Simulation summary

Crystal; Case; Functional; Remark; D_0 [eV]
gas-phase dissociation TiCl(OMe)2 → TiCl(OMe) + OCH3; -; PBE0-D3(BJ)//ωB97X-D3(BJ); not checked against measurements; 4.43
gas-phase dissociation GaMeCl2 → GaCl2 + CH3; -; CCSD(T)//ωB97X-D3(BJ); not checked against measurements; 3.26
the gas-phase dissociation Si2H5(NiPr2) → SiH2(NiPr2) + SiH3; parent molecule: (diisopropylamino)disilane; PBE0-D3(BJ)//ωB97X-D3(BJ); not checked against measurements; 3.03
the gas-phase dissociation MoOCl(NEt2) → MoO(NEt2) + Cl; -; r2SCAN-D4//ωB97X-D3(BJ); "not checked against measurements; a ground state's spin is unsure"; 4.46
gas-phase dissociation Si(NH2)(NMe2) → Si(NMe2) + NH2; -; PBE0-D3(BJ)//ωB97X-D3(BJ); not checked against measurements; 4.06
gas-phase dissociation InMe2(OH) → InMe2 + OH; -; ωB97M-V//ωB97X-D3(BJ); not checked against measurements; 3.99
gas-phase dissociation GaCl(NMe2) → Ga(NMe2) + Cl; -; r2SCAN-D4//ωB97X-D3(BJ); not checked against measurements; 2.66
reaction RuF(CO)₂(g) → RuF(CO)(g) + CO(g); -; B2GP-PLYP-D3(BJ)//ωB97X-D3(BJ); not checked against measurements; 2.45